First-principles data

Calculations on orthorhombic Zr<sub>5</sub>Cu<sub>6</sub> [Cmmm] with r2SCAN (remark: the magnetic order is undecided) yield a highest magnetic moment on any atom of 0.13 μ_B, a saturation magnetization of 0.03 T, an abs((N_↑ − N_↓)/(N_↑ + N_↓)) at E<sub>F</sub> of 9 % and an energy change from FM to the most stable non-FM ordering of 1 meV per magnetic atom.
Calculations on Co2Ga3 [P-3m1] with r2SCAN (remark: the magnetic order is undecided) yield a highest magnetic moment on any atom of 0.71 μ_B, a saturation magnetization of 0.23 T, an abs((N_↑ − N_↓)/(N_↑ + N_↓)) at E<sub>F</sub> of 43 % and an energy change from FM to the most stable non-FM ordering of 1 meV per magnetic atom.
With r2SCAN, we obtain for orthorhombic MgNi<sub>4</sub>O<sub>6</sub> [Cmcm] a highest magnetic moment on any atom of 1.59 μ_B, a saturation magnetization of 0.00 T, an abs((N_↑ − N_↓)/(N_↑ + N_↓)) at E<sub>F</sub> of 0.00 % and an energy change from FM to the most stable non-FM ordering of -42 meV per magnetic atom.
With r2SCAN, we obtain for monoclinic NiV<sub>4</sub>S<sub>8</sub> [C2/m] a highest magnetic moment on any atom of 1.38 μ_B, a saturation magnetization of 0.00 T and an energy change from FM to the most stable non-FM ordering of -5 meV per magnetic atom.
With r2SCAN+U, we obtain for monoclinic CoFe<sub>3</sub>(PO<sub>4</sub>)<sub>4</sub> [Pm] a highest magnetic moment on any atom of 3.98 μ_B, a saturation magnetization of 0.04 T and an energy change from FM to the most stable non-FM ordering of -51 meV per magnetic atom.
Calculations on the calcium lanthanum ruthenium oxide Ca₂LaRuO₆ [Pc] with r2SCAN yield a highest magnetic moment on any atom of 1.60 μ_B, a saturation magnetization of 0.00 T and an energy change from FM to the most stable non-FM ordering of -14 meV per magnetic atom.
With r2SCAN, we obtain for hexagonal Fe<sub>2</sub>Ge [P-62m] a highest magnetic moment on any atom of 2.65 μ_B, a saturation magnetization of 1.38 T, an abs((N_↑ − N_↓)/(N_↑ + N_↓)) at E<sub>F</sub> of 54 % and an energy change from FM to the most stable non-FM ordering of 12 meV per magnetic atom.
With r2SCAN+U, we obtain for triclinic Na<sub>5</sub>Fe<sub>3</sub>Sb<sub>2</sub>O<sub>10</sub> [P1] (remark: the magnetic order is undecided) a highest magnetic moment on any atom of 3.43 μ_B, a saturation magnetization of 0.20 T and an energy change from FM to the most stable non-FM ordering of -14 meV per magnetic atom.